crystal, system, theory, remark, E_f [eV], observed
fcc Cu, "point defect V_Cu^0, 27-atom simulation cell, with respect to the elemental phases", vdW-DF-cx, doubtful: it includes the strain energy of another functional's geometry, 1.38, "Cu (Fm-3m): vacancy formation energy 1.18 eV (single crystal, effective enthalpy, mono- and divacancies not separated, preliminary, differential thermal expansion)"